{"compound": "InGaZnO4 in the amorphous phase", "system": "O atom (neighbours Ga at 1.86 Å (which has 4 O), Zn at 2.03 Å (5 O), In at 2.20 Å (6 O), In at 2.31 Å (6 O); 3.73 Å from the defect) at an O vacancy holding one H (charge +1; as H on metal; the missing O was bonded to 1 In, 2 Ga and 1 Zn; nearest metals Zn at 2.0 Å, Ga at 2.2 Å, In at 2.3 Å, Zn at 3.3 Å and Ga at 3.4 Å)", "method": "HSE06 on r2SCAN geometries", "remark": "such values missed their lab check; a learned potential made the glass; includes a lasting rearrangement of the glass", "quadrupole coupling C_Q of ¹⁷O [MHz]": -3.74, "field-gradient asymmetry η": 0.72}